With PBEsol, we obtain for BaPbSe2 (P6_3/mmc) (same cell size and shape as BaCaSe2) a calculated minimum direct band gap of 1.149 eV.
Calculations on CsK2As (Fm-3m) (same cell size and shape as CsK2Sb) with HSEsol yield a calculated minimum direct band gap of 0.867 eV.
Calculations on LiAl2NbO6 (R3) with DD-r2SCANH yield a calculated minimum direct band gap of 6.295 eV.
Calculations on Ca3Zn5O8 (P3m1) with HSE06 yield a calculated minimum direct band gap of 2.682 eV.
Calculations on SrAg2PbCl6 (R-3) (at a pressure of 4.5 GPa) with AM05 yield a calculated minimum direct band gap of 3.341 eV.
With HISS, we obtain for Cs2LaBiTe4 (P2/m) a calculated minimum direct band gap of 2.424 eV.
Calculations on 2H-CuAlO2 (P6_3/mmc) (biaxially strained by +1.6% in the (10-10) plane, cell otherwise fixed) with mBJ yield a calculated minimum direct band gap of 3.183 eV.
Calculations on LaSeO3F (P-1) with r2SCAN yield a calculated minimum direct band gap of 4.735 eV.
With r2SCAN, we obtain for Ca2SSe (P4/mmm) (same cell size and shape as Sr2SSe) a calculated minimum direct band gap of 2.943 eV.
Calculations on KRb3Sr4Bi4 (I4mm) (+1.2% biaxial strain in the (001) plane) with MN15 yield a calculated minimum direct band gap of 1.989 eV.
With HSE06, we obtain for Ba2CaTe3 (P-3m1) a calculated minimum direct band gap of 2.881 eV and a hole effective mass m_h* harmonically averaged over directions of 0.405 m0.
Calculations on MgIn2Se4 (Fd-3m) with GW (G0W0 from r2SCAN) yield a calculated minimum direct band gap of 1.961 eV.